Sn2OH2 (C2/m), under biaxial strain of +1.5% in the (010) plane by LDA => strain energy 1.640 meV/atom, avg. in-plane stress (+ = tension) 1.106 GPa